Simulation summary

| crystal | symmetry | case | method | calculated Eg [eV] | experimental value |
|---|---|---|---|---|---|
| 1T-hafnium disulfide | P-3m1 | - | rSCAN | 1.15 | band gap = 1.96 eV (n-type) |
| NbBr4 | C2/m | +3% biaxial strain in the (100) plane | LDA | 0.69 | - |
| SnSi5Ge6 | C2 | uniaxial [010] strain of +2% | AM05 | 0.36 | - |
| Zn4SeS3 | P-43m | at 5 GPa | HSE06@PBE | 3.27 | - |